Calculations on B4 zinc oxide (+2.25% shear strain between [11-20] and [1-100]) with HSE06 yield a m_e* of 0.24 m₀. When unstrained ZnO (wurtzite, P63mc) is measured, the electron mass is 0.27 m_e.
Calculations on Li3SbO4 (lithium orthoantimonate) [I4/mmm, tetragonal] with TASK yield a m_e* of 0.71 m₀.
Calculations on BaSrPb2Zn2N4 [Amm2, orthorhombic] with r2SCAN yield a m_e* of 0.25 m₀.
With GLLB-SC, we obtain for BeGeN2 [I-42d, tetragonal] a m_e* of 0.34 m₀.
With TASK, we obtain for Ac2SeTeH2 [P-3m1, trigonal] a m_e* of 0.34 m₀.
With r2SCAN, we obtain for C4H9NO4Se [Pc] (at 3 GPa) a m_e* of 1.99 m₀.
With AM05, we obtain for SnSi4O9 [C2, monoclinic] (remark: doubtful) a m_e* of 1.55 m₀.
Calculations on SiO2 (silica) [P6322, hexagonal] with r2SCAN yield a m_e* of 0.57 m₀. Experiment gives SiO2 (amorphous) an electron mass of 0.5 m_e (film, tunnelling effective mass, thermally grown thin oxide, Fowler-Nordheim tunnelling).
Calculations on AlGaN2 [P3m1, trigonal] (+1.2% uniaxial strain along [11-20]) with r2SCAN yield a m_e* of 0.25 m₀.
With HSE06, we obtain for chalcopyrite copper aluminum disulfide a m_e* of 0.23 m₀. Measurements on CuAlS2 (I-42d) find an electron mass of 0.12 m_e (single crystal, exciton reflectivity analysis).
With optB88-vdW, we obtain for MgCd2Hg2S5 [R3m] a m_e* of 0.08 m₀.
With LDA, we obtain for C26H26Br2N2Te3 [P-1, triclinic] a m_e* of 1.52 m₀.
Calculations on Ba2BiTaO6 [Pmm2] (-3% uniaxial strain along [010], other dimensions held) with rSCAN (remark: doubtful) yield a m_e* of 1.27 m₀.
With LAK, we obtain for Rb2TiWN4 [I-4, tetragonal] a m_e* of 0.59 m₀.
Calculations on wolframite-type indium niobate (+1.5% uniaxial strain along [010]) with LAK yield a m_e* of 1.82 m₀.
Calculations on thoreaulite (Ta2SnO6) (at 20 GPa) with HSE06 yield a m_e* of 3.09 m₀.
Calculations on C5H5ClIN [P21/m] (-1.5% uniaxial strain along [001]) with HSE06+D3 (remark: doubtful) yield a m_e* of 2.82 m₀.
Calculations on Cs4BeAs2 [R-3m, rhombohedral] with r2SCAN yield a m_e* of 0.33 m₀.
With r2SCAN, we obtain for LaScAl2O6 [Imm2, orthorhombic] (+1.6% biaxial strain in the (001) plane, other dimensions held) a m_e* of 1.66 m₀.
With PBEsol, we obtain for Cs2InI5 [P4/mmm, tetragonal] a m_e* of 0.34 m₀.
Calculations on C2H6Hg [P21/c, monoclinic] with HSE06+D3(BJ) yield a m_e* of 0.89 m₀.
With rev-vdW-DF2, we obtain for MgGeO3 (magnesium metagermanate) [P21/m, monoclinic] (at 1 GPa) a m_e* of 0.37 m₀.
Calculations on Na5H4F [R-3m, rhombohedral] (+1% biaxial strain in the (0001) plane, other dimensions held) with mBJ yield a m_e* of 0.66 m₀.
Calculations on O1-nickel dioxide with HSE06+D3 yield a m_e* of 0.85 m₀.
With mBJ, we obtain for Ga2Al3AsSb4 [Cm] (-2% uniaxial strain along [010]) (remark: doubtful) a m_e* of 0.19 m₀.
Calculations on C6HCl2N3O6 [C2, monoclinic] (at 1.5 GPa) with PBEsol+D3(BJ) (remark: doubtful) yield a m_e* of 7.09 m₀.
Calculations on NO2 [P-1] (at 4.5 GPa) with rVV10 (remark: doubtful) yield a m_e* of 1.82 m₀.
Calculations on hexagonal cadmium selenide (+4.5% shear strain between [11-20] and [0001]) with HSE06 yield a m_e* of 0.11 m₀. Experiment gives unstrained CdSe (P63mc) an electron mass of 0.13 m_e (at Γ).
With BLYP, we obtain for β-lithium nitride a m_e* of 0.39 m₀.
With LDA, we obtain for SrYAgSe3 [Cmcm] a m_e* of 0.68 m₀.
With rVV10, we obtain for CClN [Pmmn, orthorhombic] (at 1.5 GPa) a m_e* of 0.81 m₀.
With HSE06, we obtain for LiCdInSe3 [Cm] a m_e* of 0.18 m₀.